| Formula | Symmetry | Method | Calculated minimum direct band gap (G0W0+SOC) [eV] | Lowest direct bandgap relative to the fundamental bandgap (one-shot GW with spin-orbit interaction) [eV] |
|---|---|---|---|---|
| rhombohedral Sb2TeSe2 | R-3m, No. 166 | G0W0@r2SCAN (with r2SCAN's spin-orbit coupling added) | 0.40 | 0.00 |
| monoclinic AgZnInTe3 | Cm, No. 8 | G0W0@r2SCAN (with r2SCAN's spin-orbit coupling added) | 0.99 | 0.00 |
| diamond cubic Si | Fd-3m | G0W0@r2SCAN | 3.39 | 2.07 |
| orthorhombic perovskite strontium tin oxide | Pnma, No. 62 | G0W0@r2SCAN (with r2SCAN's spin-orbit coupling added) | 4.15 | 0.06 |
| monoclinic Ba2YAg5S6 | C2/m, No. 12 | G0W0@r2SCAN (with r2SCAN's spin-orbit coupling added) | 2.56 | 0.20 |
| orthorhombic Na2HgTe2 | Ibam, No. 72 | G0W0@r2SCAN (with r2SCAN's spin-orbit coupling added) | 1.84 | 0.46 |
| antiperovskite Sr3GeO | Pnma, No. 62 | G0W0@r2SCAN (with r2SCAN's spin-orbit coupling added) | 0.96 | 0.00 |
| rhombohedral CaPb2Br6 | R-3m, No. 166 | G0W0@r2SCAN (with r2SCAN's spin-orbit coupling added) | 3.87 | 0.00 |
| hexagonal diyttrium dioxide sulfide | - | G0W0@r2SCAN (with r2SCAN's spin-orbit coupling added) | 4.97 | 0.10 |
| BaIn2O4 | P21/c | G0W0@r2SCAN (with r2SCAN's spin-orbit coupling added) | 3.09 | 0.00 |
| orthorhombic ordered Sn0.25Ge0.75O2 | Immm, No. 71 | G0W0@r2SCAN (with r2SCAN's spin-orbit coupling added) | 3.88 | 0.00 |
| cubic Cd3BeSe4 | P-43m, No. 215 | G0W0@r2SCAN (with r2SCAN's spin-orbit coupling added) | 2.27 | 0.00 |
| CaHgO2 | R-3m | G0W0@r2SCAN (with r2SCAN's spin-orbit coupling added) | 4.79 | 0.48 |
| Cd3Ga2Te6 | C2 | G0W0@r2SCAN (with r2SCAN's spin-orbit coupling added) | 1.55 | 0.00 |
| monoclinic Be2Sn2As3P | C2, No. 5 | G0W0@r2SCAN (with r2SCAN's spin-orbit coupling added) | 1.63 | 0.20 |
| tetragonal BeZnSi2P4 | I-4, No. 82 | G0W0@r2SCAN (with r2SCAN's spin-orbit coupling added) | 2.15 | 0.00 |
| orthorhombic TlIn2GaTe4 | I222, No. 23 | G0W0@r2SCAN (with r2SCAN's spin-orbit coupling added) | 0.72 | 0.05 |
| tetragonal MgCdZn2Te4 | I-4, No. 82 | G0W0@r2SCAN (with r2SCAN's spin-orbit coupling added) | 2.42 | 0.00 |
| tetragonal Nb9VO25 | I-4, No. 82 | G0W0@r2SCAN (with r2SCAN's spin-orbit coupling added) | 3.89 | 0.25 |
| BaBi2O4 | C2/m | G0W0@r2SCAN (with r2SCAN's spin-orbit coupling added) | 4.05 | 0.03 |
| monoclinic AsN9 | P21/c, No. 14 | G0W0@r2SCAN (with r2SCAN's spin-orbit coupling added) | 5.85 | 0.06 |
| orthorhombic CsAgTe | Pmma, No. 51 | G0W0@r2SCAN (with r2SCAN's spin-orbit coupling added) | 2.80 | 0.00 |
| orthorhombic K2AsH | Cmcm, No. 63 | G0W0@r2SCAN (with r2SCAN's spin-orbit coupling added) | 2.65 | 0.00 |
| LiMgInSe3 | Cm | G0W0@r2SCAN (with r2SCAN's spin-orbit coupling added) | 3.20 | 0.00 |
| monoclinic Zn2Sn2Sb3P | C2, No. 5 | G0W0@r2SCAN (with r2SCAN's spin-orbit coupling added) | 0.34 | 0.00 |
| rhombohedral tin hexathiohypodiphosphate | R-3, No. 148 | G0W0@r2SCAN (with r2SCAN's spin-orbit coupling added) | 2.63 | 0.27 |
| Sc2Zr5O13 | R3 | G0W0@r2SCAN (with r2SCAN's spin-orbit coupling added) | 5.99 | 0.12 |
| orthorhombic AgZnGaTe3 | C2221, No. 20 | G0W0@r2SCAN (with r2SCAN's spin-orbit coupling added) | 1.35 | 0.00 |
| Mg2GaAsN4 | Pmn21 | G0W0@r2SCAN (with r2SCAN's spin-orbit coupling added) | 4.01 | 0.02 |
| tetragonal magnesium germanium diarsenide | I-42d, No. 122 | G0W0@r2SCAN (with r2SCAN's spin-orbit coupling added) | 1.63 | 0.00 |
| triclinic NaLaPdO3 | P-1, No. 2 | G0W0@r2SCAN (with r2SCAN's spin-orbit coupling added) | 3.51 | 0.12 |
| trigonal Pb5Bi2S8 | P-3m1, No. 164 | G0W0@r2SCAN (with r2SCAN's spin-orbit coupling added) | 0.68 | 0.00 |